Calculated properties

formula	method	remark	adatom binding energy relative to the free atom (negative = bound) [eV]
lone Ag ad-atom on Cu(111)	RPBE	the same calculation in r2SCAN+rVV10 missed its lab check on metal adatoms	-1.846
lone Cu ad-atom on Ru(10$\bar{1}$0)	RPBE	the same calculation in r2SCAN+rVV10 missed its lab check on metal adatoms; the program warned about an electronic state; the slab's magnetism may be an artefact	-3.049
single W adatom on W(110) at +1.5% biaxial strain	RPBE	the same calculation in r2SCAN+rVV10 missed its lab check on metal adatoms	-6.612
single Co adatom on the Mo(110) surface whose outermost layer is one-quarter W	RPBE	the same calculation in r2SCAN+rVV10 missed its lab check on metal adatoms; functionals disagree on its spin; the added element's arrangement is assumed	-4.059